DFT results

| Crystal | Space group | Case | Method | Remark | Result | expt. |
|---|---|---|---|---|---|---|
| ordered AlP0.5As0.5 | R3m, rhombohedral | - | DFT-PBE | - | orientationally averaged effective hole mass (harmonic average) 0.279 m_e; Voigt–Reuss–Hill shear modulus 43.27 GPa; Young's modulus E in the Hill approximation 108.8 GPa; C11 140.2 GPa; C12 46.03 GPa | - |
| InGaP2 | P3m1 | -1.2% biaxial strain in the (0001) plane | HSE06@PBE | - | calculated band gap 1.51 eV | unstrained Ga0.5In0.5P (alloy, F-43m): band gap 1.98 eV |
| Hf3Pd2Si3 | Cmcm | on the lattice of Hf3Ni2Si3 | DFT-PBE | - | density of states within about 0.4 eV of the Fermi energy 0.364 states/eV per atom | - |
| Sn3SiGe2 | Imm2, orthorhombic | ε_biax = +2% in the (001) plane, all other strains zero | DFT-PBEsol | doubtful | density of states within about 0.2 eV of the Fermi energy 0.104 states/eV per atom | - |
| Pb2CGe | P3m1, trigonal | - | rev-vdW-DF2 | - | ΔHf 0.74 eV/atom | - |
| Ge2SSe | Pmc21 | - | rev-vdW-DF2 | - | ΔHf -0.31 eV/atom | - |
| Cu3Bi | Fm-3m | - | PBE+D3(BJ) | - | V/N 15.9 A^3/atom | - |
| NiCoFeMn | Pmm2, orthorhombic | biaxially strained by -0.8% in the (001) plane | DFT-PBEsol | - | calculated band gap 0.00 eV | - |